Simulation summary

When the Ir5Pt(100) surface (Cmmm, No. 65) (7.7 Å thick) is calculated with r2SCAN+SOC, the electron work function is 5.63 eV.
We ran HISS+SOC on SrAgAl2Si (Imm2, No. 44) and found that its electronic density of states near the Fermi level (within about 0.2 eV) is 0.187 states/eV per atom.
When strontium yttrate (Fd-3m, No. 227) is calculated with LAK, the ΔE_f is -3.67 eV/atom.
We ran SevenNet-0 (machine-learned potential) on a neutral missing S atom in ZrAg3S4 (P-43m, No. 215) (32-atom host supercell, chemical potentials taken from the elemental phases) and found that its formation energy E_f is 1.04 eV.
We ran hybrid DFT (HSE06) on In4GaNAs4 (I-4) and found that its calculated E_gap is 0.37 eV.
When a (100) film of Ba2Au5Ga (about 10 Å thick (on the ordered crystal's own axes), with Zn for the outermost Au) is calculated with DFT (r2SCAN), the electronic density of states near the Fermi level (within about 0.2 eV) is 0.511 states/eV per atom.
When NaLa2TlSe4 (P2/m, No. 10) is calculated with PET-OMat-S (machine-learned potential), the incompressibility is 33 GPa.
We ran hybrid DFT (HSE06) on the TiAgAl2(110) surface (P4mm, No. 99) (4.2 Å thick) and found that its electron work function is 4.17 eV.
We ran r2SCAN+rVV10 on a neutral Ru vacancy in MgVRuCo (F-43m) (32-atom cell, from the pure elements) and found that its formation energy E_f is 2.20 eV.
When the NbRuRhAl(110) surface (P4mm, No. 99) (6.3 Å thick) is calculated with PET-OMat-S (machine-learned potential), the surface energy σ is 2.00 J/m².
We ran DFT-PBEsol on SrSn2O3 (Cmcm, No. 63) and found that its average volume per atom is 18.5 Å³/atom.
When a substitutional Sr impurity at the Ca site (14-fold site) in Ca9Sn3O2 (P-3m1, No. 164) (1 of 18 replaced) is calculated with PBEsol+D3(BJ) (remark: doubtful: it includes the strain energy of another functional's geometry), the substitution energy is 0.31 eV.
We ran rev-vdW-DF2 on Pd2Se3S (P-3m1, No. 164) (remark: doubtful: it includes the strain energy of another functional's geometry) and found that its ΔE_mix vs. P-3m1 PdSe2 and P-3m1 PdS2 is 2.600 meV/atom.
When the V3CrAl2C2(11-20) surface (P3m1, No. 156) (4.3 Å thick) is calculated with DFT-PBEsol, the surface energy σ is 3.00 J/m².
We ran DFT-PBEsol on a neutral In-on-W antisite in Ti4WIn3 (P4/mmm) (32-atom cell) and found that its electronic density of states near the Fermi level (within about 0.4 eV) is 0.780 states/eV per atom.
We ran HISS+SOC on an isolated sheet of Bi2S2Te (R-3m, No. 166) (1L) and found that its CBM depth below vacuum is 5.77 eV.
We ran SevenNet-0 (machine-learned potential) on Mg substituting for Se (site 3 of 3) in HfSe3 (P21/m) (1 in 24) (remark: doubtful: it includes the strain energy of another functional's geometry) and found that its substitution energy is 1.43 eV.
We ran hybrid DFT (HSE06) on RbLiRuF6 (P312, No. 149) and found that its magnetic moment per atom is 0.22 μB/atom.
We ran sX-LDA on the Pb2Sn2SSe3(110) surface (P4mm, No. 99) (14.9 Å thick) and found that its CBM depth below vacuum is 3.90 eV.
When a neutral interstitial O atom in ZnZr (Pm-3m, No. 221) (zirconium-rich, 32 atoms/cell) is calculated with DFT-PBEsol, the formation energy E_f is -3.71 eV.
When Ce2Pt2In (P4/mbm, No. 127) is calculated with hybrid DFT (HSE06) (remark: doubtful: the average over energy may be far from the value at the Fermi level itself, and can even change the other way), the electronic density of states near the Fermi level (within about 0.4 eV) is 0.942 states/eV per atom.
We ran HSEsol on the Hf2CrN3(001) surface (Immm, No. 71) (18.4 Å thick) and found that its electronic density of states near the Fermi level (within about 0.2 eV) is 0.182 states/eV per atom, its spin polarization around the Fermi energy is 11.31 % and its maximum site-projected spin moment is 2.903 μB.
When ZrTiGe2O8 (I-4, No. 82) is calculated with hybrid DFT (HSE06), the θ_D from elastic constants is 578.4 K.
When an isolated sheet of Hf2S3Se (P-3m1, No. 164) (2-layer) is calculated with HSE06+D3, the energy of cleavage is 0.25 J/m².
We ran r2SCAN+SOC on the Cd3HgSe4(010) surface (Pmn21, No. 31) (14.9 Å thick) (remark: doubtful: it includes the strain energy of another functional's geometry) and found that its surface energy σ is 0.25 J/m².
We ran BEEF-vdW on the WNiSi(001) surface (Pnma, No. 62) (10.4 Å thick) and found that its electronic density of states near the Fermi level (within about 0.2 eV) is 0.602 states/eV per atom.
We ran hybrid DFT (HSE06) on the zirconium(IV) fluoride(001) surface (P21/c, No. 14) (7.7 Å thick) and found that its average nearest-neighbor distance is 1.991 Å, its slab thickness between the outermost nuclei is 8.294 Å and its minimum distance between any two atoms is 1.871 Å.
When the Cu2HgGeS3Te(010) surface (Cm, No. 8) (7.9 Å thick) is calculated with r2SCAN+SOC, the CBM depth below vacuum is 4.21 eV.
When a substitutional As impurity at the S site (next to 4 Zn) in MgZn2S3 (I-4m2, No. 119) (doped with 3.7% arsenic) is calculated with DFT-PBEsol, the M_tot per cell is 1 μB and the maximum site-projected spin moment is 0.265 μB.
When the (11-20) surface of K4NaAt5 (R-3m) (7.5 Å film) is calculated with hybrid DFT (HSE06), the surface energy σ is 0.17 J/m².
We ran GFN1-xTB (tight binding) on a substitutional N impurity at the C site (site 7 of 8) in TaSi7C8 (R3m, No. 160) (doped with 3.12% nitrogen) and found that its electronic density of states near the Fermi level (within about 0.4 eV) is 0.143 states/eV per atom.
We ran hybrid DFT (HSE06) on a (0001) film of Al (about 14 Å thick, with Ag for the outermost Al) and found that its calculated E_gap is 0.00 eV.